Computed values

r2SCAN+rVV10 on rev-vdW-DF2 geometries run on (110) face of bare tantalum, ordered monolayer of the thiol C6H6S (R-SH → RS* + ½ H2, R = phenyl) (remark: not checked against measurements; a small difference, which magnifies errors) finished: reaction energy per added molecule (on going from 4.35 to 5.21 per nm², negative if favourable) = -2.3 eV